According to TM, a neutral Mg-on-Ga antisite defect (Mg(Ga)) in Mg2Co3Ga (No. 166) (24-atom simulation cell, with respect to the elemental phases) (remark: doubtful: it includes the strain energy of another functional's geometry) has a ΔEf of 1.5 eV.
According to optB88-vdW, a neutral Au vacancy (V(Au)) (next to 2 Au, 6 Ni and 4 Sn) in Ni3Au2CuSn2 (No. 6) (32-atom simulation cell, with respect to the elemental phases) (remark: doubtful: it includes the strain energy of another functional's geometry) has a ΔEf of -0.5 eV.
At the r²SCAN level, a neutral Li-on-Na antisite defect (Li(Na)) in K2NaLiTe2 (No. 115) (48-atom simulation cell, with respect to the elemental phases) shows a ΔEf of -0.3 eV.
According to PBEsol, a neutral N vacancy (V(N)) (site 2 of 3) in Zr5TiN6 (No. 164) (36-atom simulation cell, with respect to the elemental phases) has a ΔEf of 3.0 eV.
According to MACE-MPA-0 (machine-learned potential), a neutral Nb vacancy (V(Nb)) (next to 6 Mn, 6 Nb and 2 Ru) in Nb6Mn5Ru (No. 71) (24-atom simulation cell, with respect to the elemental phases) has a ΔEf of 3.0 eV.
At the r²SCAN level, a neutral N interstitial in Ti5NbRu6 (Immm) (24-atom cell, from the pure elements) shows a ΔEf of -0.4 eV.
According to PBEsol, a neutral Se vacancy (site 2 of 2) in Cd2SSe (I212121) (32-atom cell, from the pure elements) has a ΔEf of 2.8 eV.
According to HSE06, a neutral native N interstitial (N(i)) in NbCrN (No. 129) (24-atom simulation cell, with respect to the elemental phases) (remark: doubtful: it includes the strain energy of another functional's geometry) has a ΔEf of 0.1 eV.
According to HSE06, a neutral Sc-on-In antisite in YSc3In2N6 (P2/m) (24-atom cell, from the pure elements) (remark: doubtful: it includes the strain energy of another functional's geometry) has a ΔEf of -4.7 eV.
According to r²SCAN, a neutral interstitial H atom (H(i)) in HfGeO4 (No. 141) (36-atom simulation cell, with respect to the elemental phases) has a ΔEf of 2.3 eV.
At the rev-vdW-DF2 level, a neutral Cu-on-Al antisite defect (Cu(Al)) (next to 2 Al, 4 Cu, 3 Nb and 3 Ta) in TaNbCu2Al2 (No. 38) (36-atom simulation cell, with respect to the elemental phases) (remark: doubtful: it includes the strain energy of another functional's geometry) shows a ΔEf of 1.0 eV.
At the WC level, a neutral O vacancy (site 2 of 2) in ScSi2TaO8 (I-4) (24-atom cell, from the pure elements) (remark: doubtful: it includes the strain energy of another functional's geometry) shows a ΔEf of 5.5 eV.